Computed values

Calculations on randomly distributed Ni_Rh substitutional defects in cubic rhodium aluminide in No. 221 (2.8 defects per 100 lattice sites, i.e. 6% of the Rh sublattice) with DFT (PBEsol) yield a typical distance from Ni to the nearest Ni of 4.33 Å, a typical distance from Ni to the nearest Rh of 2.95 Å, a typical distance from Ni to the nearest Al of 2.53 Å, a typical distance from Rh to the nearest Rh of 2.96 Å, a typical distance from Rh to the nearest Al of 2.57 Å and a typical distance from Al to the nearest Al of 2.96 Å.